DFT results

- CoPt2Sn [P4/mmm]: PET-OMat-S (machine-learned potential) (remark: not the ground state) E_f -0.23 eV per atom
- FeTaF6 [Fm-3m]: PET-OMat-S (machine-learned potential) (remark: without LO-TO splitting) top zone-centre optical mode 649 cm^-1
- rock-salt CrC, biaxial ε∥ = +1.6%, (110) plane: LDA (remark: doubtful) E_strain 7.628 meV/atom, mean in-plane stress (negative in compression) 9.667 GPa
- Zr2CrFe3 [R-3m]: GGA-PBEsol (remark: not the ground state) calculated band gap 0.00 eV
- BaCaBiF [P4/nmm]: r2SCAN+D3(BJ) cell volume per atom 30.0 Å^3/atom
- K2Mg3SiP4 [C222]: r²SCAN unit cell dimension a 5.899 angstrom, lattice parameter b 13.87 angstrom, lattice parameter c 5.910 angstrom, theoretical density 2.081 g/cc, mean NN distance 2.616 angstrom
- Cd3ZnSe2Te2 [Amm2]: HISS calculated band gap 1.68 eV
- LiSbTe2 [R-3m]: PBEsol+D3 calculated band gap 0.69 eV
- In2AlGaB2N6 [P1]: r²SCAN minimum optical phonon frequency ω_min at the Γ point (imaginary modes negative) 118.5 cm^-1
- ScTiAu2 [Pmma]: GGA-PBEsol theoretical density 11.45 g/cc, mean NN distance 2.791 angstrom, unit cell dimension a 6.774 angstrom, lattice parameter b 3.115 angstrom, lattice parameter c 6.694 angstrom, average Au-site bond length (12 nearest neighbors) 2.926 angstrom
- Ta4Pt3 [P6/mmm]: GGA-PBEsol bulk elastic modulus 269 GPa
- BeHgMg2Se4 [R3m]: GGA-PBEsol (remark: doubtful) average high-frequency dielectric constant 6.653, directionally averaged long-wavelength refractive index 2.579